When the In₀.₉₃₇₅Al₀.₀₆₂₅As₀.₈₇₅Sb₀.₁₂₅–In₀.₇₅Al₀.₁₈₇₅Ga₀.₀₆₂₅As₀.₆₈₇₅Sb₀.₃₁₂₅ heterointerface on a (001) GaSb substrate is calculated with HSE06+SOC, the valence band offset E_v(In₀.₉₃₇₅Al₀.₀₆₂₅As₀.₈₇₅Sb₀.₁₂₅) − E_v(In₀.₇₅Al₀.₁₈₇₅Ga₀.₀₆₂₅As₀.₆₈₇₅Sb₀.₃₁₂₅) is -0.0865 eV and the calculated band gap of In₀.₉₃₇₅Al₀.₀₆₂₅As₀.₈₇₅Sb₀.₁₂₅ is 0.250 eV.
When the SrHfO₃–KTaO₃ heterointerface on a (001) KTaO₃ substrate is calculated with a dielectric-dependent hybrid+SOC, the valence band offset E_v(SrHfO₃) − E_v(KTaO₃) is -0.172 eV, the calculated band gap of SrHfO₃ is 6.31 eV and the calculated band gap of KTaO₃ is 3.77 eV.